DFT results

Q: What does LDA give for CsK2Au3Br6 in C2/m (remark: doubtful: it includes the strain energy of another functional's geometry)?
A: The KAuBr2–CsAuBr2 mixing energy (R-3m endmembers as reference) is 1.721 meV per atom.

Q: What does HSE06 give for GaAlRb2SiGe in Cm, #8 (remark: doubtful)?
A: The electron effective mass m* is 0.26 mₑ.

Q: What does r²SCAN+D4 give for Sr2SF2 in I4/mmm, #139?
A: The Γ-point frequency of the computational cell's topmost phonon branch is 338.7 cm^-1.

Q: What does HSE06 give for Pd2Ti in I4/mmm, #139?
A: The theoretical band-gap energy is 0.00 eV.